According to DFT (PBEsol), Pd2AuSn4 (C2/m) has a V/N of 21.6 Å^3/atom.